| crystal | symmetry | case | theory | result | measured |
|---|---|---|---|---|---|
| SC16 aluminum arsenide | - | - | LDA | theoretical minimum direct band gap 0.270 eV | AlAs (F-43m): smallest direct gap 3.02 eV (298 K, at zone centre) |
| GeSSe | P3m1 | -2.4% biaxial strain in the (0001) plane, other dimensions held | PBE+D3 | frequency of the lowest Γ-point optical mode (negative values denote imaginary frequencies) 114.1 cm^-1 | - |